Computed values

Formula & Symmetry & Case & Functional & Calculated bandgap energy [eV] & observed \\
\hline
cinnabar (HgS) & P3221 & +0.8% biaxial strain in the (11-20) plane & SCAN0 & 3.18 & unstrained HgS (P3121): band gap = 2.0 eV (red form) \\
TiHfTaSe6 & P3m1 & - & optB88-vdW & 0.00 & - \\
HfSiGe2O8 & Pmmm & - & DFT (PBEsol) & 1.50 & - \\
ordered Al0.5In0.5N & P-4m2 & - & HSE06 hybrid DFT & 2.27 & Al0.5In0.5N (alloy, wurtzite, P63mc): optical gap = 2.56 eV (film, sputtered on sapphire, degenerate n-type 10^20-10^21 cm-3, Burstein-Moss shifted) \\